First-principles data

When Mg at the Σ17 (410)[001] symmetric tilt grain boundary in fcc Cu (one solute atom per 0.79 nm²) is calculated with DFT-r2SCAN (remark: only its sign was checked against measurements), the Rice-Wang strengthening energy per solute atom (positive = strengthening, negative = embrittling), solute in its most stable site on either fracture surface is 0.08 eV and the work of separation with solute minus that without, per area (solute at the most stable site of either fracture surface) is 0.02 J m⁻².
When the gas-phase dissociative electron attachment e⁻ + Sc(SiMe3)Cl2 → ScCl2⁻ + SiMe3 is calculated with B2GP-PLYP-D3(BJ)//ωB97X-D3(BJ) (remark: not checked against measurements), the thermochemical onset at 0 K is 0.81 eV.
When the reaction CH3C(CH2)CH3* → CH3C(CH2)CH2* + H* on Si-terminated tetragonal WSi2(112) is calculated with rev-vdW-DF2 (remark: this method missed its lab check), the barrier height from the adsorbed reactant to the transition state is 0.66 eV and the apparent activation barrier, referenced to the gas-phase reactant is -0.59 eV.
We ran TASK on r2SCAN geometries on ZnO:Ge (P6₃mc) with [Ge] = 8.8×10²⁰ cm⁻³ (2.08% of Zn sites) (neutral dopants in a periodic supercell, undoped r2SCAN lattice parameters, without SOC) (remark: the same calculation in HSE06 missed its lab check) and found that its calculated change in the gap between the host-like VBM and CBM on doping is -0.190 eV.
We ran B2GP-PLYP-D3(BJ)//ωB97X-D3(BJ) on gaseous SnH2Et2 (name: diethyldihydridotin) (remark: not checked against measurements) and found that its vertical ionisation energy (VIE) is 9.35 eV and its AIE is 8.49 eV.
When the reaction O-H* + O-SiH3* → (O)2SiH2* + H2 (later ligand exchange; following O-H* + SiH3(NiPr2) → O-SiH3* + HNiPr2; the grafted Si is bonded to one O of the surface) on hydroxyl-covered α-Al2O3(0001) surface bearing 15.3 bridging OH groups nm⁻² (surface supercell of 1.37 nm²) is calculated with ωB97M-V//r2SCAN+rVV10 (remark: r2SCAN+rVV10 missed its lab check on barriers), the barrier height is 1.52 eV and the reverse reaction barrier relative to the adsorbed product state is 1.87 eV.
We ran scalar-relativistic LDA on a pair of neutral Tc and In atoms in vacuum (lowest-energy state found, zero impact parameter, as a function of c.m. collision energy) (remark: not checked against measurements) and found that its r_min at 1 eV is 1.955 Å, its r_min at 3 eV is 1.873 Å, its r_min at 10 eV is 1.700 Å, its r_min at 30 eV is 1.473 Å, its r_min at 100 eV is 1.190 Å and its r_min at 300 eV is 0.936 Å.
When Bi replacing Mo in 2H-molybdenum disulfide in No. 194 is calculated with r2SCAN+rVV10 with HSE06 band edges (remark: not converged with the cell's size; spin-orbit coupling matters here, and is left out; a charge may not be stable; this method missed its lab check), the donor level (1+/0) above E_v is 0.00 eV and the donor level (1+/0) below E_c is 1.48 eV.
When the reaction MoO2Cl2(g) + 5 SiH3N(CH3)2(g) → MoSi2(s) + 5 CH3NCH2(g) + SiCl2(g) + 2 SiO(g) + 10 H2(g) is calculated with r2SCAN+rVV10//rev-vdW-DF2 (remark: this method missed its lab check, putting depositions too far uphill), the ΔE_el for the reaction is 10.25 eV, the Gibbs free energy change at 200 °C for gaseous reactants and products each at 1 bar is 1.75 eV, the Gibbs free energy change at 300 °C for gaseous reactants and products each at 1 bar is 0.25 eV and the Gibbs free energy change at 400 °C for gaseous reactants and products each at 1 bar is -1.27 eV.
When the reaction [CH2O]* + Mo(PhEt)2 → [CH2O]Mo(PhEt)* + PhEt (Mo(PhEt)2 = bis(ethylbenzene)molybdenum) at a full inhibitor layer of trimethoxy(propyl)silane (bound by Si(nPr)(OMe)3 → SiC5H13O2* + CH2O* + ½ H2; 2.0 per nm²) on clean W(110) (at a gas pressure of 10 Pa, in a 1.48 nm² simulation cell) is calculated with transition-state theory on optB88-vdW//r2SCAN+rVV10 (remark: not checked against measurements; from a constrained structure, not a true saddle; the true top may be higher; with estimated vibrations), the log10 of the site-normalised net rate (s⁻¹) at 150 °C, parallel reactions not considered is -14.3, the log10 of the site-normalised net rate (s⁻¹) at 250 °C, parallel reactions not considered is -12.2 and the log10 of the site-normalised net rate (s⁻¹) at 350 °C, parallel reactions not considered is -10.7.
When a Zn atom (bonded to 4 O at 1.88 to 2.07 Å) in amorphous gallium zinc oxide with an atomic Ga:Zn ratio of 2:1 (melt-quench model no. 1, without defects) is calculated with HSE06 on r2SCAN geometries (remark: such values missed their lab check; a learned potential made the glass), the QCC C_Q for Zn-67 is -29.8 MHz.
We ran r2SCAN with HSE06 band edges on As at an interstitial site in ZnInGaO4 (indium gallium zinc oxide) in No. 160 (dopant-favourable growth limit, μ_As − μ_As(elemental) = 0 eV) (remark: a lower state may be missing; the guest may have taken a host atom's site; an unsure finite-size correction; not checked against measurements) and found that its E_form at the VBM (q = +5) is -5.70 eV.
When Ni4Au2Si7 in No. 12 (relaxed using the r2SCAN functional, b the shortest axis and a the longest) is calculated with r2SCAN + Boltzmann transport with a constant mean free path (remark: this method missed its lab check; so anisotropic that a polycrystal's value can lie far from the mean), the apparent carrier density 1/(e·abs(⟨R_H⟩)) at 295 K is 0.793 ×10²² cm⁻³ and the Hall mobility at 295 K divided by the mean free path in nm is 3.18 cm² V⁻¹ s⁻¹.
We ran rev-vdW-DF2 on Ru(tmm)(CO)3 adsorbed on Ru(0001) (tmm: trimethylenemethane) (remark: this method missed its lab check on binding energies; some starts fell apart, so it may be short-lived) and found that its harmonic Gibbs free energy of adsorption at 10 Pa and 200 °C is -2.07 eV, its harmonic Gibbs free energy of adsorption at 10 Pa and 300 °C is -1.78 eV and its harmonic Gibbs free energy of adsorption at 10 Pa and 400 °C is -1.49 eV.
We ran DFT-PBEsol on Fe (iron) in No. 229 (tensile loading in the [111] direction, uniaxial stress state) and found that its lateral strain ε_lat normal to the plane containing the load axis and [1-10] at 15% longitudinal tensile strain is -3.2 %, its lateral strain ε_lat normal to the plane containing the load axis and [1-10] at 17.5% longitudinal tensile strain is -3.7 %, its lateral strain ε_lat normal to the plane containing the load axis and [1-10] at 20% longitudinal tensile strain is -4.1 % and its lateral strain ε_lat normal to the plane containing the load axis and [1-10] at 22.5% longitudinal tensile strain is -4.5 %.
When wurtzite AlN co-doped with Mg (16.7% of cation sites) and Hf (16.7% of cation sites) (stress-free, Al32Mg8Hf8N48 SQS supercell, one configuration, monodomain) is calculated with DFT-PBEsol (remark: the same calculation in r2SCAN+rVV10 missed its lab check), the d33 is 20.0 pm/V, the d31 is -7.2 pm/V, the d15 is -3.3 pm/V and the clamped-film piezoelectric coefficient d33,f along c is 11.72 pm/V.
We ran HSE06 on r2SCAN geometries on an H atom (neighbours Ga at 1.72 Å (which has 5 O), Ga at 1.75 Å (4 O); nearest O at 2.35 and 2.43 Å) at interstitial H (charge -1; as H on metal; nearest metals Ga at 1.7 Å, Ga at 1.8 Å, Ga at 2.6 Å, Ga at 3.2 Å and Ga at 3.4 Å) in amorphous Ga2O3 (a-Ga2O3) (remark: such values missed their lab check, which had only other elements; a learned potential made the glass; usually not the lowest form at this charge) and found that its ²H quadrupolar coupling constant (C_Q) is -0.045 MHz and its quadrupolar asymmetry is 0.85.
When Mn replacing Ga in wurtzite gallium nitride (charge -1, spin 5/2, about C3v symmetry, nucleus: Ga with 4 N at 1.90 to 1.96 Å, 3.19 Å from the atom with the most spin, mean of 6 alike) is calculated with PBEsol on HSE06 geometries, the e²qQ/h for ⁶⁹Ga is -11.9 MHz and the Voronoi spin population of the atom is 0.015 electrons.
We ran r2SCAN with HSE06 band edges on Cl replacing O in quartz-type germanium dioxide (at the chemical-potential limit giving the lowest formation energy, Δμ(Cl) = -1.37 eV, Δμ(O) = -2.64 eV (elemental references)) (remark: not converged with the cell's size; not checked against measurements) and found that its E_form at the VBM (q = +1) is -2.29 eV and its E_form at the VBM (q = -1) is 6.88 eV.
When an O atom (bonded to 1 In, 1 Ga and 2 Zn; 3.64 Å from the defect) at interstitial H (charge -1; as H on metal; nearest metals Zn at 1.6 Å, Ga at 1.8 Å, Zn at 2.8 Å, Zn at 2.9 Å and Ga at 2.9 Å) in amorphous In-Ga-Zn oxide (In:Ga:Zn = 1:3:2) is calculated with DFT-r2SCAN (remark: such values missed their lab check; a learned potential made the glass; usually not the lowest form at this charge), the nuclear quadrupole coupling constant C_Q of ¹⁷O is -3.89 MHz and the quadrupolar asymmetry is 0.89.
When O vacancy with added H near the amorphous HfO2/amorphous In3GaZn2O8 interface (1.2 angstroms inside the In3GaZn2O8 (amorphous) from interface 1) is calculated with DFT-r2SCAN (remark: one site in one model; the defect moves or rebonds away from this site; a lower structure may be missing; the passivant doesn't stay bonded at the defect; not checked against measurements), the E_b(H) at constant q = +2 (vs. free H atom, E_b > 0 means bound) is 2.03 eV, the dissociation energy for release of a free H atom, E_F at midgap of a-In3GaZn2O8 is 2.06 eV and the energy gain on capture of a free H atom (positive if bound), Fermi level at the a-In3GaZn2O8 conduction band minimum is 2.65 eV.
We ran DD-RSH-CAM on Pd replacing Sn in rutile tin dioxide in No. 136 (remark: the carriers may be the host's own; a charge may not be stable) and found that its maximum stable charge state is 2 e.
When the aqueous cleavage of the B-O bond of B(OH)F-OSi(OH)3 (a cluster model of borosilicate glass) by H3PO4 (3 further explicit waters, etchant at 1 mol/L, associative path) is calculated with LC-ωPBE-D3(BJ)/SMD//B3LYP-D4 (remark: this method missed its lab check), the Gibbs energy change ΔG for forming the prereaction complex from the separated reactants at 25 °C is 22.6 kJ/mol, the relative Gibbs energy of intermediate 1 (adduct, 25 °C, separated reactants = 0) is -7.8 kJ/mol, the free energy of the second transition state (2 hydrogen transfers) with respect to the isolated reactants at 25 °C is 31.2 kJ/mol, the ΔG(separated reactants → adduct Int2) at 25 °C is 30.3 kJ/mol, the TS3 free energy vs. free reactants (B-O bond rupture, 25 °C) is 44.8 kJ/mol and the product-complex free energy at 25 °C, referenced to the free reactants is 19.6 kJ/mol.
We ran HSE06-D3(BJ)//r2SCAN+rVV10 on the reaction C6H11* + H2 → C6H12 + H* at a full inhibitor layer of 3-hexyne (bound by hexyne + H* → C6H11*; 2.8 per nm²) on Cu2O(100) with 5.6 bridging OH per 100 Å² (model for the native oxide on copper) (supercell area of 1.43 nm²) (remark: r2SCAN+rVV10 missed its lab check on layers' densities and losses; the gaseous product is hardly bound there) and found that its energy of the adsorbed products relative to the separated reactants is 1.37 eV.
When the gas-phase reaction SiI3CH2CHCH2 → SiI2CH2CHCH2 + I is calculated with rev-vdW-DF2//PBE0-D3(BJ) (remark: not checked against measurements), the ΔH_298K of reaction is 274.7 kJ/mol.
We ran rev-vdW-DF2 on Ti interstitial inside the layer of free-standing monolayer 2H-MoSe2 and found that its most stable charge state for E_F at midgap is 0.00 e.
We ran DFT-r2SCAN on H_i at the (110) twin boundary in NiSi (MnP structure) (number of solute atoms per unit GB area = 1.47 nm⁻²) and found that its minimum H-Ni distance is 1.66 Å, its minimum H-Si distance is 1.88 Å, its H solute Bader net charge is -0.30 e and its expansion normal to the boundary relative to the clean boundary is 0.04 Å.
We ran ωB97X-D3(BJ) on the product complex of the gas-phase ligand exchange Ti(N(CH3)2)4 + Al(CH3)3 → Ti(N(CH3)2)3(CH3) + Al(N(CH3)2)(CH3)2 (total electron spin 0) and found that its entropy relative to the separated reactants at 298 K and 1 bar is -242.8 J/(mol K), its titanium–hydrogen interatomic distance for the additional bond joining the reactants is 2.72 Å, its Mayer bond order for the additional inter-reactant Ti-H bond is 0.12, its nitrogen–aluminum interatomic distance for the additional bond joining the reactants is 1.94 Å, its Mayer bond order for the additional inter-reactant N-Al bond is 0.55 and its net Hirshfeld charge on the first reactant moiety is 0.19 e.
When an N atom (bonded to 2 C and Sn; one of 3 alike) of gaseous tris(dimethylamido)(methyl)tin (SnMe(NMe2)3) (one molecule in free space) is calculated with r2SCAN on r2SCAN+rVV10 geometries, the ground-state partial charge on N from Bader analysis is -1.30 e and the final-state partial charge on N from Bader analysis, including the charge of the core hole is -1.19 e.
We ran PBEsol ΔSCF on r2SCAN+rVV10 geometries on a surface Si atom (bonded to 2 Si and Ge, and to O of the adsorbate; 1.3 Å below the adsorbate-free surface's top heavy atom) beside adsorbed atomic O on H/Si0.5Ge0.5(100)-(2×1) with two H per dimer, one on each atom (surface concentration Γ = 0.82 nm⁻²) (remark: one random arrangement of the alloy; a bond of the surface opens) and found that its Si 2p3/2 core-electron binding energy (CEBE) from the adsorbate-free substrate's vacuum level on a scale anchored to one measured line is 104.83 eV and its silicon 2p3/2 core-electron binding energy shift (ΔCEBE) from the same level in the substrate is 0.75 eV.
We ran r2SCAN-D4/SMD//B3LYP-D4 on the reaction of the F⁻ anion with Si(CH3)(OH)2–NHSiH3 (model compound for SiCN) that cleaves the Si–N linkage in water (with 3 extra explicit water molecules and 1 M etchant, via an associative route) (remark: this method missed its lab check) and found that its Gibbs energy change ΔG for forming the prereaction complex from the separated reactants at 25 °C is 12.2 kJ/mol, its Gibbs free energy of the first transition state (Si-F bond formation) relative to the separated reactants at 25 °C is 51.7 kJ/mol, its relative Gibbs energy of intermediate 1 (adduct, 25 °C, separated reactants = 0) is 43.5 kJ/mol, its free energy of the hydrogen-transfer transition state TS2 with respect to the isolated reactants at 25 °C is 64.4 kJ/mol, its ΔG(separated reactants → adduct Int2) at 25 °C is 58.4 kJ/mol and its product-complex free energy at 25 °C, referenced to the free reactants is -9.4 kJ/mol.
We ran HSE06-D3(BJ)//r2SCAN+rVV10 on the reaction AsH3(g) → AsH2* + H* (dissociative adsorption) at the two atoms of one dimer (bare Si and bare Si) on clean Si(001)-(2×1) with one As atom in the nearest equivalent top-layer site not bonded to the reaction site (surface supercell of 2.36 nm²) (remark: r2SCAN+rVV10 missed its lab check on barriers; a lower path may exist; the adsorbed state is at another site) and found that its activation barrier relative to the adsorbed state is 0.70 eV.